Simulation summary

1. NaSbSe2 (space group Pc, #7): r²SCANh calculated bandgap 1.27 eV; vs experiment: NaSbSe2 (Fm-3m): band gap 1.3 eV (298 K, approximate)
2. PbGeS3 (space group P2_1/c, #14): HSE06 hybrid DFT calculated bandgap 2.70 eV; vs experiment: band gap 2.57 eV (monoclinic)
3. BaZn(CO3)2 (space group R-3c, #167): r²SCANh calculated bandgap 5.60 eV
4. TlLaBr6 (space group R3, #146): r²SCAN+rVV10 calculated bandgap 2.07 eV
5. Hg3Te2I2 (space group R32, #155): HSE06 hybrid DFT calculated bandgap 2.46 eV; vs experiment: Hg3Te2I2 (C2/c): band gap 1.93 eV
6. BrCl (bromine chloride) (space group P-1, #2): r²SCAN+rVV10 calculated bandgap 1.53 eV
7. Cs8Co2Se6I3 (space group P1): r²SCAN+rVV10 calculated bandgap 0.64 eV
8. ThHfN3 (space group Pbam, #55): HSE06 hybrid DFT calculated bandgap 1.70 eV